LAK on r2SCAN geometries gives a Ga atom (bonded to 4 O; 2.76 Å from the defect) at an O vacancy holding two H (charge 0; as two H on metals; the missing O was bonded to 1 In, 1 Ga and 1 Zn; nearest metals Zn at 1.5 Å, Ga at 2.0 Å, In at 2.2 Å, Ga at 2.8 Å and Zn at 3.7 Å) in amorphous In-Ga-Zn-O (In:Ga:Zn = 2:1:1) (remark: such values missed their lab check; a learned potential made the glass) a nuclear quadrupole coupling constant C_Q of ⁷¹Ga of 22.4 MHz.
r²SCAN gives silicon impurity at the CSL Σ5 (210)[001] symmetric tilt boundary in fcc rhodium (most stable site, solute coverage of 1 atom per 0.81 nm²) a shortest Si-Rh distance from the solute of 2.29 angstrom, a net Bader charge of the Si solute of 1.00 e and a Voronoi volume VV of solute Si of 13.3 Å3.
HSE06+D3(BJ)//r2SCAN+rVV10 predicts that Cu_6 cluster on 1L-MoSe2 (lowest-lying isomer found, unreacted with the support) (remark: the same calculation in r2SCAN+rVV10 missed its lab check) has an Eb = [n E_adatom/slab − E_cluster/slab − (n − 1) E_slab]/n of 0.90 eV, an E_bind per atom, free-atom reference (positive = stable) of 2.28 eV and a binding energy relative to separate adsorbed clusters of 4 and 2 atoms (positive if bound) of 2.30 eV.
PBEsol (partly with r2SCAN force constants) + T-matrix and Boltzmann transport gives the point defect S_As in cubic gallium arsenide (+1 charge state, 1 × 10²⁰ defects per cm³, excluding phonon scattering by free carriers) (remark: the same calculation in r2SCAN missed its lab check on dopants that give free carriers; the defect's scattering is probably a little low) a κL reduction at 300 K of 13 % and a Δ(1/κ) at 300 K of 4.2 m K/kW.
r²SCAN gives an O atom (bonded to 1 In and 3 Zn; 3.15 Å from the defect) at an O vacancy (charge +2; the missing O was bonded to 3 In; nearest metals In at 2.1 Å, In at 2.2 Å, In at 2.2 Å, Zn at 3.0 Å and In at 3.2 Å) in amorphous InGaZnO4 (a-InGaZnO4) (remark: such values missed their lab check; a learned potential made the glass) a ¹⁷O QCC (C_Q) of -1.26 MHz and an electric field gradient asymmetry parameter of 0.50.
r2SCAN-D4//ωB97X-D3(BJ) gives B(OH)(g) dissociating to B(g) and OH(g) (remark: not checked against measurements) a dissociation energy at 0 K of 6.63 eV.
harmonic transition-state theory on RPBE//rev-vdW-DF2 gives the bond-breaking step that turns adsorbed SiH2CH3 into adsorbed SiHCH3 plus hydrogen adatom on Co/Si-terminated CoSi2(110) a log10(kf/s⁻¹) at 200 °C of 11.8, a log10(kf/s⁻¹) at 300 °C of 12.1, a log10(kf/s⁻¹) at 400 °C of 12.3 and a log10 of the reverse rate coefficient in s⁻¹ per surface site at 300 °C, for unit coverages of the reacting species of 12.0.
RPBE//r2SCAN+rVV10 gives an inhibitor layer of HCOOH (bound by HCOOH → CHO2* + ½ H2) on clean tungsten (110) surface (A = 1.48 nm² per cell) (remark: r2SCAN+rVV10 missed its lab check on layers' densities and losses) an incremental reaction energy per molecule from 4.7 to 6.1 molecules per nm² of -1.48 eV and an incremental reaction energy per molecule from 6.1 to 6.7 molecules per nm² of -0.58 eV.